At the DD-PBE0 on HSE06 geometries level, a substitutional Al impurity at the Mg site complexed with a substitutional B impurity at the Mg site (Al_Mg–B_Mg) in rock salt magnesium oxide (charge +1, spin 1/2, about Cs symmetry, nucleus: Mg with 6 O at 2.04 to 2.12 Å and 1 B at 2.53 Å, 2.53 Å from the atom with the most spin) shows a ²⁵Mg nuclear quadrupole coupling constant of -1.54 MHz and a net spin within the atom's Voronoi cell of 0.005 electrons.